Simulation summary

orthorhombic Pd4H3 (Cmmm, No. 65); PBEsol; bulk elastic modulus 201 GPa
orthorhombic MnFe8Rh3 (Pmmm, No. 47); r²SCAN; bulk elastic modulus 186 GPa
LaPt2Si2 (I4/mmm); r²SCAN; bulk elastic modulus 136 GPa
MnFeB4 (Pmc21); r²SCAN; bulk elastic modulus 308 GPa
orthorhombic Ti5Fe16Al4Si3 (Immm, No. 71); r²SCAN; bulk elastic modulus 171 GPa
cubic NiBe3 (Pm-3m, No. 221); r²SCAN; bulk elastic modulus 159 GPa
L12 Pt3Ga; r²SCAN; bulk elastic modulus 241 GPa
monoclinic Li2VO3 (Cc, No. 9); r2SCAN+U; bulk elastic modulus 111 GPa